Simulation summary

Calculations on a Ta atom (bonded to 5 N at 2.13 to 2.26 Å; in the electrode's outer plane) in a stack of TaN(001)/a-HfO₂/TaN(001) MIM structure with PBEsol ΔSCF on r²SCAN geometries (remark: atoms' shifts narrowly missed their lab check; one small model of the interface) yield a Ta 4f XPS binding energy difference (solid vs. Fermi level minus gas-phase TaF₅ vs. vacuum level) of -11.56 eV, a Ta 4f core-level shift relative to the mean binding energy inside the electrode of -0.23 eV, an initial-state Ta 4f binding-energy shift with respect to the average line position in the electrode interior of -0.34 eV and a screening part of the Ta 4f XPS chemical shift, measured from the mean peak position inside the electrode of 0.11 eV.